DFT results

[mBEEF] tungsten mononitride (space group P63/mmc): average DOS within approximately ±0.2 eV of the Fermi level = 0.485 states/eV per atom
[HSE12] Ti2ZrRuN4 (space group P-6m2): calculated bandgap energy = 0.00 eV
[PBEsol] ZrFeRhIn (space group F-43m): average DOS within approximately ±0.2 eV of the Fermi level = 0.237 states/eV per atom, ⟨vF⟩ = 2.647 10⁵ m/s, VRH shear modulus G = 87.61 GPa, aggregate Young's modulus Y (VRH) = 226.8 GPa, C11 = 283.6 GPa, C12 = 133.5 GPa
[LDA] Ge2Bi2S5 (space group P-3m1), P-3m1-ordered, unlike-pair fraction 14%: average DOS within approximately ±0.4 eV of the Fermi level = 0.184 states/eV per atom
[r2SCAN+SOC] Hf4ZrAg5 (space group P4/mmm): mean atomic volume = 19.3 A^3/atom
[r2SCAN] La4Tl2O (space group I4/mmm): average DOS within approximately ±0.2 eV of the Fermi level = 0.571 states/eV per atom, VRH shear modulus G = 27.38 GPa, aggregate Young's modulus Y (VRH) = 71.08 GPa, C11 = 113.1 GPa, C12 = 39.42 GPa, C13 = 37.36 GPa
[TPSS] Ge3SeTe2 (space group Pmmn): calculated bandgap energy = 0.41 eV
[PBEsol] Ti2Ir2Co2CdGa (space group P-4m2): lowest ω_opt(Γ) (< 0 if imaginary) = 97.13 1/cm
[HSE06+D3(BJ)] NbV2Se4Te2 (space group P3m1), spins ferromagnetic: magnetization M = 0.30 μB/atom
[PBEsol] Ti3ZnIn2 (space group P4/mmm): ΔHf = -0.21 eV per atom
[DD-RSH-CAM] KTlI2 (space group R-3m): calculated bandgap energy = 4.65 eV
[PET-OMAD-S (machine-learned potential)] K2TeI2Br2 (space group Amm2): mean atomic volume = 38.4 A^3/atom
[PBEsol] Co3Pd (space group P-6m2), spin polarisation off (remark: doubtful): energy relative to the ferromagnetically initialized state = 341.2 meV per Co atom
[RPA@r2SCAN] Ta2MoCrN4 (space group P-6m2): ΔHf = -0.67 eV per atom
[r2SCAN] Sc4AlInSi4 (space group P4/m), sheared by +6.75% between the [110] and [001] axes: R at 589 nm = 51.80 %, 589 nm refractive index = 3.788, optical extinction coefficient at a wavelength of 589 nm = 2.917, 193 nm refractive index = 1.567, optical extinction coefficient at a wavelength of 193 nm = 2.404
[r2SCAN] LuWO4 (space group Cmmm), fixed ScWO4 cell: mean nearest-neighbour (NN) spacing = 1.949 Å, ⟨dNN⟩ (Lu site, 6-fold coordination) = 2.115 Å
[PBEsol] In3PAsSb (space group Pm), (001) in-plane biaxial strain of -1%: strain energy per atom = 2.053 meV/atom, ⟨σ∥⟩ (tension positive) = -1.125 GPa
[PET-OMAD-S (machine-learned potential)] HfSi5N8 (space group I-4): mean atomic volume = 10.5 A^3/atom
[HSE06] GdAg2In (space group Fm-3m), +6.75% shear strain between [110] and [001]: magnetization M = 1.79 μB/atom
[r2SCAN] Na3CrH6 (space group C2/m), (001) in-plane biaxial strain of -0.5%: calculated bandgap energy = 2.94 eV
[HSE06] AuAg2Sn4 (space group C2/m): average DOS within approximately ±0.2 eV of the Fermi level = 0.331 states/eV per atom
[PBEsol] LiSb3O4Br2 (space group Amm2), on the lattice of LiSb3O4Cl2: VRH shear modulus G = 35.73 GPa, aggregate Young's modulus Y (VRH) = 92.39 GPa, Hill-averaged Poisson ratio = 0.293, isotropic aggregate VP = 4.463 km/s, transverse acoustic velocity vT in polycrystalline form = 2.415 km/s
[r2SCAN+rVV10] PbNi2Br6 (space group P-31m): bulk elastic modulus = 22 GPa
[r2SCAN+SOC] RbK2P (space group P4/mmm), P4/mmm order with 67% unlike pairs: average DOS within approximately ±0.4 eV of the Fermi level = 0.385 states/eV per atom